formula; symmetry; case; functional; remark; result
TiHf2NbC4; R3m; (11-20) surface, 4.8 Å film; DFT-HSE06; -; near-Fermi-level density of states (DOS, window half-width ≈ 0.2 eV) 0.301 states/eV per atom
(112̄0)-oriented CNVZr surface; R3̄m, No. 166; 6.2 Å thick film; DFT (LDA); -; near-Fermi-level density of states (DOS, window half-width ≈ 0.2 eV) 0.590 states/eV per atom
AuCrPd₃; C2/c, No. 15; -; DFT-r2SCAN; not the ground state; "near-Fermi-level density of states (DOS, window half-width ≈ 0.2 eV) 1.011 states/eV per atom; spin polarization near E_F 59.26 %; largest single-site spin moment (m_max) 3.575 μ_B"
AuBaGeIn₂; I4mm, No. 107; -; DFT-r2SCAN; -; near-Fermi-level density of states (DOS, window half-width ≈ 0.2 eV) 0.290 states/eV per atom
(112̄0)-oriented AlBaMgPd surface; R3m, No. 160; 6.7 Å thick film; DFT-PBEsol; -; near-Fermi-level density of states (DOS, window half-width ≈ 0.2 eV) 0.829 states/eV per atom
Ta2Mo; C2/m; (100) surface, 4.0 Å film; HSEsol; doubtful; near-Fermi-level density of states (DOS, window half-width ≈ 0.2 eV) 1.006 states/eV per atom
(101̄0)-oriented Al₃Hf₃Pd₂Rh surface; P6̄2m, No. 189; 12.4 Å thick film; HSEsol; -; near-Fermi-level density of states (DOS, window half-width ≈ 0.2 eV) 0.470 states/eV per atom
(110)-oriented AgCu₇ surface; P4/mmm, No. 123; 9.2 Å thick film; DFT-PBEsol; -; near-Fermi-level density of states (DOS, window half-width ≈ 0.2 eV) 0.287 states/eV per atom
V3S4; C2/m; (110) surface, 12.2 Å film; DFT-r2SCAN; "not the ground state; doubtful"; "near-Fermi-level density of states (DOS, window half-width ≈ 0.2 eV) 0.355 states/eV per atom; spin polarization near E_F 49.06 %; largest single-site spin moment (m_max) 1.967 μ_B"
(112̄0)-oriented Au₂NiSb₆ surface; P3̄1m, No. 162; 13.6 Å thick film; DFT-HSE06; -; near-Fermi-level density of states (DOS, window half-width ≈ 0.2 eV) 0.389 states/eV per atom
Al₃Sc₃Si₂Zn; P6̄2m, No. 189; -; SG4; -; near-Fermi-level density of states (DOS, window half-width ≈ 0.2 eV) 0.528 states/eV per atom
(0001)-oriented PtRh₃ surface; P6₃/mmc, No. 194; 4.4 Å thick film; rev-vdW-DF2; doubtful; near-Fermi-level density of states (DOS, window half-width ≈ 0.2 eV) 1.713 states/eV per atom
YInSn; P3m1; (11-20) surface, 6.9 Å film; TASK; -; near-Fermi-level density of states (DOS, window half-width ≈ 0.2 eV) 0.490 states/eV per atom
(100)-oriented GaSi₂Y₂ surface; Immm, No. 71; 4.0 Å thick film; DFT-r2SCAN; -; near-Fermi-level density of states (DOS, window half-width ≈ 0.2 eV) 0.535 states/eV per atom
NiTeS2; R-3m; -; DFT-PBEsol; -; "near-Fermi-level density of states (DOS, window half-width ≈ 0.2 eV) 0.697 states/eV per atom; mean Fermi speed 5.253 10⁵ m/s; elastic stiffness c11 106.0 GPa; elastic stiffness c12 87.81 GPa; elastic stiffness c13 57.56 GPa; elastic stiffness c33 195.2 GPa"
(112̄0)-oriented AgSbSn₂ surface; R3̄m, No. 166; 4.2 Å thick film; DFT (LDA); -; near-Fermi-level density of states (DOS, window half-width ≈ 0.2 eV) 0.482 states/eV per atom
CdSn₃Te₄; P4/mmm, No. 123; -; DFT-HSE06; -; near-Fermi-level density of states (DOS, window half-width ≈ 0.2 eV) 0.098 states/eV per atom
(001)-oriented Mo₅Ta₆W surface; Immm, No. 71; 13.5 Å thick film; DFT-r2SCAN; -; near-Fermi-level density of states (DOS, window half-width ≈ 0.2 eV) 0.792 states/eV per atom
In3AlP4; R-3m; (11-20) surface, 9.5 Å film; DFT-HSE06; -; near-Fermi-level density of states (DOS, window half-width ≈ 0.2 eV) 0.162 states/eV per atom
Co3GaAl2; P4/mmm; (110) surface, 4.0 Å film; DFT-HSE06; -; "near-Fermi-level density of states (DOS, window half-width ≈ 0.2 eV) 0.236 states/eV per atom; spin polarization near E_F 19.89 %; largest single-site spin moment (m_max) 1.708 μ_B"
YZnRhGe2; I-4m2; -; DFT-HSE06; -; near-Fermi-level density of states (DOS, window half-width ≈ 0.2 eV) 0.286 states/eV per atom
(112̄0)-oriented AgBaSi surface; P6₃/mmc, No. 194; 6.6 Å thick film; DFT-PBEsol; -; near-Fermi-level density of states (DOS, window half-width ≈ 0.2 eV) 0.847 states/eV per atom
(100)-oriented In₃MgSr surface; I4̄m2, No. 119; 4.7 Å thick film; WC; doubtful; near-Fermi-level density of states (DOS, window half-width ≈ 0.2 eV) 0.370 states/eV per atom
(100)-oriented NbPd₆Pt₂ surface; C2/m, No. 12; 11.1 Å thick film; DFT-r2SCAN; -; near-Fermi-level density of states (DOS, window half-width ≈ 0.2 eV) 0.853 states/eV per atom
(100)-oriented PtRuW₂ surface; I4/mmm, No. 139; 7.8 Å thick film; BEEF-vdW; doubtful; near-Fermi-level density of states (DOS, window half-width ≈ 0.2 eV) 0.928 states/eV per atom
Ga₂NbV₂; -; film with its surfaces parallel to the (001) planes, thickness ≈ 10 Å, indexed as {110} in the underlying tetragonal cell, W substituted for the outermost V; DFT-PBEsol; -; near-Fermi-level density of states (DOS, window half-width ≈ 0.2 eV) 0.956 states/eV per atom
TaH2; -; (111) film, about 10 Å thick, with O for the outermost H; HSE12; doubtful: the average over energy may be far from the value at the Fermi level itself, and can even change the other way; near-Fermi-level density of states (DOS, window half-width ≈ 0.2 eV) 0.366 states/eV per atom
La3CSb; P63/mmc; (10-10) surface, 12.1 Å film; DFT-r2SCAN; -; near-Fermi-level density of states (DOS, window half-width ≈ 0.2 eV) 1.084 states/eV per atom
(112̄0)-oriented GaIrO₆Sr surface; P312, No. 149; 7.7 Å thick film; DFT-PBEsol; -; near-Fermi-level density of states (DOS, window half-width ≈ 0.2 eV) 0.491 states/eV per atom
(112̄0)-oriented Ga₂Ge₂La surface; P3̄m1, No. 164; 8.8 Å thick film; DFT-HSE06; -; near-Fermi-level density of states (DOS, window half-width ≈ 0.2 eV) 0.410 states/eV per atom
CCr₂Ga; R3̄m, No. 166; -; DFT-PBEsol; -; "near-Fermi-level density of states (DOS, window half-width ≈ 0.2 eV) 0.821 states/eV per atom; mean Fermi speed 2.413 10⁵ m/s; spin polarization near E_F -14.51 %; Voigt–Reuss–Hill shear modulus 75.93 GPa; VRH Young's modulus 200.5 GPa; elastic stiffness c11 315.4 GPa"
(100)-oriented AuPd₃ surface; I4/mmm, No. 139; 9.8 Å thick film; DFT-r2SCAN; -; near-Fermi-level density of states (DOS, window half-width ≈ 0.2 eV) 1.466 states/eV per atom